- VRhIrPt [Pmmm, No. 47]: r2SCAN mean interband ε2 from 800 to 2500 nm 48
- Ni4Pt5Ag [P4/mmm, No. 123]: r2SCAN mean interband ε2 from 800 to 2500 nm 47
- Zr3ZnAl3 [C2/m, No. 12]: r2SCAN mean interband ε2 from 800 to 2500 nm 23
- Sn2SbTe4 [Cmmm, No. 65]: r2SCAN+rVV10 mean interband ε2 from 800 to 2500 nm 11
- Ta2PtSe4S2 [C2/m, No. 12]: r2SCAN+rVV10 mean interband ε2 from 800 to 2500 nm 5.0
- TbPdSb [P63/mmc, No. 194]: r2SCAN mean interband ε2 from 800 to 2500 nm 17
- Ba3Ni2Sb4 [C2/m, No. 12]: r2SCAN+rVV10 mean interband ε2 from 800 to 2500 nm 12
- Mg5PtAu6 [Immm, No. 71]: r2SCAN mean interband ε2 from 800 to 2500 nm 49